DFT results

ordered Cd0.75Zn0.25Se0.25Te0.75 in #25 by Stillinger-Weber (force field) -> lowest optical-branch frequency at the BZ center (negative for an imaginary mode) 55.65 cm⁻¹
SnPbSe2 in #123, +0.8% equibiaxial strain in (001) by BEEF-vdW -> lowest optical-branch frequency at the BZ center (negative for an imaginary mode) -70.51 cm⁻¹
Pd2ScZn2 in #12, with the lattice vectors of Mg2ScPd2 by HSE12 -> lowest optical-branch frequency at the BZ center (negative for an imaginary mode) 44.25 cm⁻¹
Zn2NiRu in #123 by r²SCAN -> lowest optical-branch frequency at the BZ center (negative for an imaginary mode) 170.5 cm⁻¹